{"formula": "Mg₃RhAg₂ intermetallic", "sg": "P3̄m1, trigonal", "case": "(101̄0) face, thickness t = 3.9 Å", "xc": "HISS", "remark": "doubtful: it includes the strain energy of another functional's geometry", "surface energy [J/m^2]": 1.02}
{"formula": "TaNbCN", "sg": "P3m1, trigonal", "case": "(112̄0) face, thickness t = 4.5 Å", "xc": "DFT (PBEsol)", "surface energy [J/m^2]": 3.13}
{"formula": "lanthanum platinum selenide La₂PtSe", "sg": "R3̄m, rhombohedral", "case": "(101̄0) face, thickness t = 12.0 Å", "xc": "DFT (PBEsol)", "surface energy [J/m^2]": 1.15}
{"formula": "ScNbPt2Sn2", "sg": "Pmn21", "case": "(100) surface, 6.6 Å film", "xc": "PET-OMat-S+D3(BJ) (machine-learned potential)", "surface energy [J/m^2]": 1.99}